Computed values

## Ni$_2$PdPtFe$_4$ (space group Cmmm, no. 65), pressurized to 10 GPa
r²SCAN+rVV10 results
volume: 11.9 Å³ per atom

## Y$_2$SSe$_2$ (space group R3m, no. 160)
vdW-DF2 results
volume: 29.8 Å³ per atom

## Mg5ZnSe3Te3 (space group P3m1), +1.5% biaxial strain in the (11-20) plane
r2SCAN results
volume: 29.5 Å³ per atom

## Hg$_3$RhHf$_2$ (space group P4mm, no. 99)
optB86b-vdW results
volume: 19.8 Å³ per atom

## Sc$_2$Y$_3$SiTe$_5$ (space group C2/m, no. 12)
r²SCAN+D3(BJ) results
volume: 29.1 Å³ per atom

## Ba2Cu4Sn2SeS5Te2 (space group P1)
PBEsol results
volume: 25.1 Å³ per atom

## B5PAs3Sb (space group R3m), -1% biaxial strain in the (0001) plane
r2SCAN results
volume: 13.9 Å³ per atom

## Sn3Zr2SSe9 (space group P3m1)
r²SCAN+rVV10 results
volume: 25.7 Å³ per atom